DFT results

Compound & Symmetry & Case & Theory & Remark & Result \\
\hline
amorphous Ga-Zn-O with Ga:Zn = 2:1 & - & Zn atom (bonded to 4 O; 2.79 Å from the defect) at interstitial H (charge -1; as H on metal; nearest metals Zn at 1.6 Å, Zn at 1.7 Å, Zn at 2.8 Å, Ga at 3.0 Å and Zn at 3.1 Å) & r2SCAN & such values missed their lab check; a learned potential made the glass; usually not the lowest form at this charge & zinc-67 quadrupolar coupling C_Q 19.4 MHz; asymmetry η$_Q$ of the quadrupole coupling tensor 0.69 \\
free-standing TiO$_2$(110) thin film (rutile, P42/mnm, 6 cation layers) & - & unpassivated slab, 2×1 in-plane supercell, 1 Hf in place of Ti per 38 Å², dopants mid-slab & one-shot HSE06 on r²SCAN+rVV10 orbitals and geometries & not checked against measurements; the k-mesh can miss a band edge & IE (higher-E$_{vac}$ face) 8.41 eV; IP (surface with the lower vacuum level) 8.19 eV \\
InGaZnO4 & P2/m & Os on Ga's site, Ga and Zn ordered in rows, charge 0, spin 3/2, about Cs symmetry, nucleus: Os with 5 O at 1.95 to 2.22 Å, part of the defect and with the most spin & PBEsol on HSE06 geometries & - & spin-up minus spin-down electron count in the atom's Voronoi cell 2.002 electrons \\
polar orthorhombic (Pca21) HfO2 with Gd on 12.5% of the cation sites and F on 6.25% of the anion sites & - & stress-free, one quasi-random Hf28Gd4O60F4 cell & LDA & - & mean static dielectric constant at fixed strain 20.7; long-axis (a) static dielectric constant, strain-clamped 18.7; clamped static relative permittivity along b 22.1; static relative permittivity ε$_r$ along the polar c-axis at constant strain 21.5 \\
rhodium aluminide & Pm$\bar{3}$m & Ru diffusing by the vacancy mechanism, from substitutional Ru on the Al sublattice plus an Al vacancy, the most stable pair having Ru on an Rh site & RPBE on r²SCAN geometries & not checked against measurements; the host rearranges differently round the pair and the lone vacancy & impurity–vacancy binding energy (positive if attractive) 0.38 eV \\
otherwise H-covered Ge(110) & - & band of the wag of H bonded to B and Ge (mixed with the rock of BH2 bonded to two Ge; twist of BH2 bonded to two Ge; one mode per cell) at the reacting site after the step B2H6(g) → BH3* + BH3(g) (at two bonded surface atoms (bare Ge and bare Ge)), 1.4 nm² cell & r²SCAN+rVV10 & not checked against measurements; the product may have lower forms & IR band intensity per simulation cell (electric field along the surface normal) 0.0 km/mol \\
metallic rhodium & Fm$\bar{3}$m & solute element Co at the (111)-oriented free surface, cobalt adatom in a threefold fcc hollow of the terrace, coverage of one atom per 8.0 Å of step, on unreconstructed vicinal (332) with terraces of width 12.3 Å and close-packed B steps exposing triangular microfacets & PBEsol & - & μ(Co) 2.0 μ_B \\
the gas-phase reaction MoO2Br2 + Si(NH2)(OSiH3)3 → MoO2(NH2)Br + SiBr(OSiH3)3 & - & second reactant: a molecular model of an amino group on oxide; surface modeled: silicon oxynitride & ωB97M-V//ωB97X-D3(BJ) & not checked against measurements & Gibbs free energy of the products relative to the reactants at 300 °C and 1 bar 18.1 kJ mol⁻¹; Gibbs free energy of the products relative to the reactants at 400 °C and 1 bar 18.5 kJ mol⁻¹ \\
polar orthorhombic (Pca21) ZrO$_2$ with Sr on 6.25% of the cation sites and compensating vacancies on 3.12% of the O sites & - & lattice-matched to the polar phase's (111) plane under 0% biaxial strain, own minimum-energy orientation, cation disorder from a single Zr$_{30}$Sr$_2$O$_{62}$ SQS & PBEsol & not checked against measurements & ΔE relative to the polar Pca2_1 film 0.0 meV per formula unit \\
vacant Si site near the boundary between Si$_4$O$_5$N$_2$ and a Si(001) substrate & - & on the Si side, 3.4 Å from interface 1, site with 4 Si nearest neighbors, Fermi level at the Si valence band maximum, Si reservoir & HISS & one site in one model; the defect moves or rebonds away from this site; not checked against measurements & formation energy of the defect with charge q = -3 8.97 eV \\
Bi at the coincidence interface of Mo(110) with bcc Ta(110) & - & one solute atom per 0.63 nm², matched at 9:8 surface cells, rotated by 19.5°, Ta strained by 1.1% and 1.1% & PBEsol & not checked against measurements; an idealized interface, with no sites tried inside the Ta; an atom of the conductor has entered the other material & minimum segregation energy over all sites, relative to a substitutional site in bulk Mo (negative if bound) -0.19 eV \\
bare (10$\bar{1}$0) facet of hexagonal wurtzite ZnO & - & surface O atom (bonded to Zn, and to Si of the adsorbate; 0.6 Å above the adsorbate-free surface's top heavy atom) beside the adsorbed product of the step SiCl3* → SiCl2* + Cl* (earlier: Si2Cl6 dissociates at its bond to SiCl3; SiCl3 = trichlorosilyl), adsorbed at an areal density of 0.75/nm² & PBEsol ΔSCF on r²SCAN+rVV10 geometries & its lab check passed, but had no case like this; the product may have lower forms & E$_B$(O 1s) (adsorbate-free surface E$_{vac}$ = 0, calibrated to one experimental line) 535.96 eV; O 1s relative binding energy (substrate line set to zero) 0.35 eV \\
4H-carborundum & - & vanadium at the Si position, 4H, charge -1, S=1, k-site Si, nearly C_3v-symmetric & PBEsol on HSE06 geometries & - & net spin magnetization summed over all C sites 0.09 electrons; net spin magnetization summed over all Si sites 0.21 electrons; net spin magnetization summed over all V sites 1.70 electrons \\
non-crystalline In–Ga–Zn oxide with [In]:[Ga]:[Zn] = 2:1:2 & - & O atom (bonded to 2 In and 2 Zn; 3.07 Å from the defect) at an O vacancy holding one H (charge -1; as H on metal; the missing O was bonded to 1 Ga and 3 Zn; nearest metals Zn at 1.7 Å, Ga at 2.1 Å, Zn at 2.5 Å, Zn at 2.8 Å and In at 2.8 Å) & r2SCAN & not checked against measurements; a learned potential made the glass; it may ionize in a larger cell; metals trap two of the electrons, and in HSE06 such forms are almost never as stable as charge +1; without the cell's charged background, about 0.2 eV higher per unit of positive charge; with the core hole its sign may differ & initial-state O 1s binding energy relative to the average for oxygen in the defect-free film -0.54 eV; initial-state chemical shift of the O 1s XPS binding energy from the same atom's defect-free value 0.09 eV \\
aqueous acid attack by H3O⁺ on cluster-modeled AlN (AlCl2(H2O)-NH2) with hydrolytic Al-N bond rupture & - & 3 further explicit waters, etchant at 1 mol/L, hydrolysis & LC-ωPBE-D3(BJ)/SMD//B3LYP-D4 & this method missed its lab check; includes the metal's uptake of water; the metal may hold too few waters & G(reactant complex) − G(separated reactants) at 25 °C -15.4 kJ mol⁻¹; free energy of the activated complex relative to the isolated reactants, Al-N rupture and H transfer, 25 °C 44.6 kJ mol⁻¹; free energy of the product complex with respect to the isolated reactants at 25 °C -14.6 kJ mol⁻¹ \\
α-cristobalite SiO2(101) with 4.9 single silanols per nm² & - & etch step (*CH2)Si(CH3)3 + HF(g) + NH3(g) → *CH3 + NH3(g) + SiF(CH3)3(g) (HF breaking the last Si-C back bond, with NH3 as the proton's relay), 1.63 nm² cell & RPBE//r²SCAN+rVV10 & not checked against measurements & coadsorption energy E$_{coads}$ of both reactant molecules (negative = bound) -1.03 eV; E$_{rxn}$ (non-interacting products minus non-interacting reactants) -1.68 eV; ΔE$_{rxn}$ (separated reactants → separated products, best site found) -1.72 eV; reaction energy from separated reactants to adsorbed products -1.82 eV; total desorption energy of the two gaseous products 0.14 eV \\
(110) surface of GaAs with one OH group bound to each outermost gallium atom and one hydrogen atom to each outermost arsenic atom & - & Si atom (in Cl5Si2; bonded to 2 Cl and Si, and to O of the surface) of the adsorbed product of the step O-H* + Si2Cl6 → O-Si(SiCl3)Cl2* + HCl (SiCl3 = trichlorosilyl), adsorbed at an areal density of 0.74/nm² & HSE06 ΔSCF on r²SCAN+rVV10 geometries & its lab check passed, but had no case like this; the surface is metastable, as it has a lower form; the product may have lower forms & E$_B$(Si 2p3/2) (adsorbate-free surface E$_{vac}$ = 0, calibrated to one experimental line) 107.41 eV \\
reaction MoH2Cp2* + O* → MoH2(cyclo[CCHCHCHCH])(Cp)* + OH* on Mo(111) & - & - & harmonic transition-state theory on r²SCAN+rVV10//rev-vdW-DF2 & the same calculation in rev-vdW-DF2 missed its lab check on barriers; an adsorbate's ring lies on the surface, and has nearly left its metal; further bonds break past the saddle & 200 °C forward rate constant per site at unit coverages, log10(k/s⁻¹) 1.0; 300 °C forward rate constant per site at unit coverages, log10(k/s⁻¹) 3.1; 400 °C forward rate constant per site at unit coverages, log10(k/s⁻¹) 4.5; common logarithm of the rate constant of the back reaction in s⁻¹ per site, at 300 °C and unit coverages 5.1 \\
beta-gallia & C2/m & Li at the Ga position adjacent to Fe at the Ga position, charge +1, spin 3, on the Ga site with 4 O at a mean 1.84 Å and the Ga site with 6 O at a mean 2.00 Å, about C1 symmetry, nucleus: O with 3 Ga at 1.85 to 2.01 Å, 5.79 Å from the atom with the most spin & HSE06 & - & ¹⁷O principal hyperfine coupling constant (smallest in magnitude) -2.09 MHz; ¹⁷O principal hyperfine coupling constant (middle by magnitude) -2.13 MHz; ¹⁷O A-tensor eigenvalue of largest magnitude -15.7 MHz; A$_{iso}$^core(¹⁷O) 3.79 MHz \\
the reaction SiH2I2* → SiH2I* + I* on Ru/Si-terminated CsCl-type RuSi(110) precovered with 12.3 F per nm² & - & 0.97 nm² cell & RPBE//rev-vdW-DF2 & the layer has a lower arrangement that the search missed; the surface itself rearranges; counts from the reactant's rearranged layer; the top may be too high, as its layer is in a higher form than the reactant's; may include a further rebuilding of the surface; only an estimate, as no saddle converged; it binds differently on the clean surface; the clean surface's value is doubtful; further bonds break past the saddle & E$_{TS}$(covered) − E$_{TS}$(clean), both relative to the gas phase 3.26 eV \\
bare monoclinic HfO2(-111) & - & surface O atom (bonded to 2 Hf, and to Sn of the adsorbate; 0.1 Å above the adsorbate-free surface's top heavy atom) beside the adsorbed product of the step Sn(NMe2)4 → Sn(NMe2)3* + NMe2*, coverage 0.76 per nm² & r²SCAN ΔSCF on r²SCAN+rVV10 geometries & its lab check passed, but had no case like this; the product may have lower forms & E$_B$(O 1s) (adsorbate-free surface E$_{vac}$ = 0, calibrated to one experimental line) 535.56 eV; O 1s relative binding energy (substrate line set to zero) 0.07 eV; O 1s XPS shift due to initial-state effects, measured from the substrate's own peak -0.04 eV; final-state contribution to the O 1s core-level shift relative to the substrate peak 0.11 eV \\
V_O + F near the interface of m-HfO$_2$(001) on amorphous SiO$_2$ & - & z = 5.9 Å into m-HfO$_2$, with z = 0 at interface 1 & HSE06 & one site in one model; not checked against measurements & E$_b$(F) at constant q = +1 (vs. free F atom, E$_b$ > 0 means bound) 6.98 eV; E$_b$(F) at constant q = 0 (vs. free F atom, E$_b$ > 0 means bound) 5.58 eV; E$_b$(F) at constant q = -1 (vs. free F atom, E$_b$ > 0 means bound) 5.45 eV; binding energy (positive if bound) relative to a free F atom (Fermi level at the VBM of monoclinic HfO2) 3.41 eV; binding energy (positive if bound) relative to a free F atom (Fermi level at mid-gap of monoclinic HfO2) 6.25 eV; binding energy (positive if bound) relative to a free F atom (Fermi level at the CBM of monoclinic HfO2) 5.33 eV \\
reactant complex of the gas-phase ligand exchange Cu(iPr-amd) + Al(N(CH3)2)3 → Cu(N(CH3)2) + Al(N(CH3)2)2(iPr-amd) & - & singlet; iPr-amd: N,N'-diisopropylacetamidinate & PW6B95-D3(BJ)//ωB97X-D3(BJ) & not checked against measurements & enthalpy relative to the separated reactants at 298 K -153.3 kJ mol⁻¹ \\
SiO$_2$ layer on the (1$\bar{1}$00) surface of GaN & - & O vacancy (charge 0; 1.4 Å into the amorphous SiO2 from the interface; nearest its centre are Si at 1.4 Å, Si at 1.4 Å and O at 2.2 Å) in a stack & PBEsol on HSE06 geometries & atoms' shifts narrowly missed their lab check; one small model of the interface & change in O 1s binding energy on introducing the defect (initial-state model, single-atom value, 2nd highest among 3 kinds of site 2.7 Å from the defect centre) -0.04 eV; change in O 1s binding energy on introducing the defect (initial-state model, single-atom value, highest among 3 kinds of site 2.7 Å from the defect centre) 0.14 eV; initial-state N 1s XPS shift produced by the defect at a single atomic site 2.8 Å from its center -0.04 eV; initial-state Si 2p XPS shift produced by the defect at a single atomic site 2.9 Å from its center 0.08 eV; initial-state Ga 2p XPS shift produced by the defect at a single atomic site 3.2 Å from its center -0.06 eV; initial-state O 1s XPS shift produced by the defect at a single atomic site 3.4 Å from its center 0.00 eV \\
non-crystalline In–Ga–Zn oxide with [In]:[Ga]:[Zn] = 10:1:1 & - & O atom (bonded to 2 In and 1 Ga; 3.57 Å from the defect) at an O vacancy with one H 2.5 Å away (charge -1; as H on metal; the missing O was bonded to 3 In and 1 Ga; the metals nearest to the vacant site are Ga at 1.6 Å, In at 2.1 Å, In at 2.2 Å, In at 2.4 Å and In at 3.6 Å) & HSE06 on r²SCAN geometries & such values missed their lab check; a learned potential made the glass; the structure isn't a minimum in HSE06; metals trap two of the electrons, and in HSE06 such forms are almost never as stable as charge +1 & ¹⁷O C_Q -5.16 MHz \\
B1 magnesia & - & Mg vacancy adjacent to Sc at the Mg position, charge +1, S = 1, approximately C2v symmetry & DD-PBE0 on HSE06 geometries & HSE06, which gave the structure, may spread the hole too far & net spin magnetization summed over all Mg sites -0.03 electrons; net spin magnetization summed over all O sites 2.03 electrons; net spin magnetization summed over all Sc sites 0.00 electrons \\
antiferrodistortive strontium titanium oxide & - & Ni at the Ti position, charge -1, spin 1/2, about C1 symmetry, nucleus: O with 1 Ti at 1.84 Å, 1 Ni at 2.05 Å and 4 Sr at 2.66 to 2.76 Å, 2.05 Å from the atom with the most spin, mean of 2 alike & DD-PBE0 on HSE06 geometries & some of the distortion may be the host's own & ¹⁷O isotropic hyperfine coupling constant -64.5 MHz; anisotropic ¹⁷O hyperfine coupling constant b (A∥ = a + 2b) -12.5 MHz; oxygen-17 quadrupole coupling constant (QCC) -1.58 MHz; spin-up minus spin-down electron count in the atom's Voronoi cell 0.072 electrons \\
rocksalt MgO with 1 Ti_Mg and 2 Li_Mg per 16 f.u. & - & most stable configuration found, fully relaxed (zero stress), space group I4/mmm, a ≤ b ≤ c in pseudocubic setting, single domain, clamped, 0 K & LDA & the same calculation in r2SCAN+rVV10 missed its lab check; r2SCAN+rVV10 misses the rise in permittivity seen in real (Be,Mg)O films & mean static relative permittivity 12.7; zero-frequency relative permittivity along a 12.5; static relative permittivity along the b axis 12.8; total (ionic + electronic) dielectric constant in the c direction 12.8 \\
amorphous fluorinated silicon oxide (SiOF) with 7 at.% fluorine (simulation cell Si$_{36}$F$_8$O$_{68}$) & - & reaction Si-O + H2S → Si-SH + H-O of one molecule with one Si-O bond, at one 1.62 Å bond picked for a low transition state, with the attacked Si bonded to 1 F and 3 O, and the leaving O to 2 Si at an angle of 122° to the bond, with the molecule beside it, before it reacts & r²SCAN+rVV10 & the glass is a bond-switching model & r(Si_attacked–O_leaving) 1.62 Å; separation between the Si under attack and the incoming molecule's S 3.70 Å; distance between the S of the molecule and the transferred H 1.34 Å; internuclear distance r from the migrating H to the leaving-group O 3.36 Å \\
hydroxylated α-Al$_2$O$_3$ (0001) facet with bridge-bonded OH at a surface concentration of 15.3/nm² & - & C atom (in a molecule with no bond to the surface; bonded to 2 H, N and C; one of 4 alike) of intact adsorbed SiH2(NEt2)2, adsorbed at an areal density of 0.73/nm² & HSE06 ΔSCF on r²SCAN+rVV10 geometries & not checked against measurements & C 1s XPS binding-energy shift from gaseous BDEAS C bonded to 2 H, N and C -1.08 eV \\
palladium monosilicide & Pnma & isolated [010] nanowire with a diameter of 0.47 nm, made, 4 atoms per unit cell, composition Pd$_2$Si$_2$, T = 300 K, transport along the wire axis & RPBE on rescaled r²SCAN geometries & not checked against measurements & ballistic conductance at E − E$_F$ = -0.2 eV 1.99 G₀; ballistic conductance at E − E$_F$ = -0.1 eV 1.87 G₀; ballistic conductance at E − E$_F$ = +0.1 eV 2.27 G₀; ballistic conductance at E − E$_F$ = +0.2 eV 2.98 G₀ \\
clean C54-TiSi$_2$(001) & - & surface Ti atom (bonded to H and 8 Si, and to Si of the adsorbate; 0.1 Å above the adsorbate-free surface's top heavy atom) beside intact adsorbed SiH3(NiPr2), adsorbed at an areal density of 0.64/nm² & RPBE ΔSCF on r²SCAN+rVV10 geometries & its lab check passed, but had no case like this; the thin slab distorts; the surface is metastable, as it has a lower form; a bond of the surface opens & Ti 2p3/2 relative binding energy (substrate line set to zero) 0.46 eV \\